First-principles data

Task: estimate the DD-RSH-CAM with spin-orbit coupling result for B2AsP (Pna21).
Answer: calculated band gap 1.8 eV

Q: What does r2SCAN+U give for LiGeVO4 (Imma)?
A: The calculated band gap is 1.4 eV.